Relaxed structures from a DFT study of the aqueous cleavage of the Zr-O bond of Zr(OH)3-OZr(OH)3 (a cluster model of ZrO2) by F⁻; 3 further explicit waters

They can include metastable forms and fragments. Learned potentials proposed many of the starting structures.

An intermediate (1 F, 12 H, 10 O and 2 Zr atoms, charge -1, singlet), relaxed in B3LYP-D4 in a continuum of water:
25
pbc="F F F"
O 1.225 2.058 2.849
Zr 1.561 1.252 1.006
O 3.319 0.289 1.381
O 1.669 0.567 -1.227
O 0.387 -0.38 1.162
Zr -1.039 -1.363 0.224
O -0.428 -3.316 0.32
O -0.123 -1.217 -1.705
O -2.107 0.355 -0.371
F -2.253 -1.59 1.855
O 2.367 2.966 0.212
O -2.893 -2.381 -0.972
O -0.428 2.234 0.247
H 0.772 1.58 3.557
H 4.183 0.714 1.291
H 0.976 -0.136 -1.494
H -0.51 -4.027 -0.328
H 0.288 -2.017 -2.062
H -2.526 0.44 -1.238
H 1.652 1.258 -1.905
H -3.728 -1.886 -0.97
H -0.348 2.896 -0.456
H -3.124 -3.282 -0.696
H 2.237 3.426 -0.627
H -1.131 1.563 -0.054

An intermediate (1 F, 12 H, 10 O and 2 Zr atoms, charge -1, singlet), relaxed in B3LYP-D4 in a continuum of water:
25
pbc="F F F"
O 0.93 1.971 -2.326
Zr 0.823 -0.033 -1.914
O 0.204 -0.635 -3.755
O 0.399 -1.888 -0.987
O 0.968 0.571 0.217
Zr -0.033 0.409 2.148
O -1.783 0.546 0.994
O -0.004 2.373 2.644
O 2.802 -0.378 -2.188
F 1.82 0.174 2.96
O 0.118 -1.806 1.523
O -1.018 -0.347 3.747
O -1.454 0.31 -1.525
H 0.708 2.716 -1.752
H -0.706 -0.717 -4.068
H -1.817 1.095 -1.962
H -2.639 0.26 1.34
H -0.681 3.014 2.39
H 3.232 -1.231 -2.031
H -1.323 -1.244 3.933
H -0.599 -2.387 1.817
H 1.643 1.265 0.279
H -0.14 -2.537 -1.46
H 0.203 -1.919 0.5
H -1.653 0.418 -0.525

The reactants' complex (1 F, 12 H, 10 O and 2 Zr atoms, charge -1, singlet), relaxed in B3LYP-D4 in a continuum of water:
25
pbc="F F F"
O 0.31 0.913 2.566
Zr 0.934 -1.023 -1.433
O -0.594 -2.242 -2.036
O 0.174 0.582 -2.488
O 0.373 -0.982 0.426
Zr -1.333 -0.261 1.32
O -2.489 -1.013 -0.166
O -2.669 1.053 2.119
O -1.533 -1.641 2.784
F 1.485 2.307 0.797
O 2.524 -2.093 -2.084
O -0.885 1.648 -0.145
O 2.467 0.584 -0.767
H -0.054 1.502 3.245
H -0.77 -2.509 -2.949
H -1.075 -2.491 2.842
H -2.047 -1.495 -0.894
H -2.794 2.01 2.067
H 2.112 1.306 -0.147
H -0.032 2.047 0.172
H 0.857 1.497 1.951
H -0.659 1.346 -1.06
H -0.508 0.398 -3.15
H 3.213 -2.474 -1.52
H 2.994 1.03 -1.447
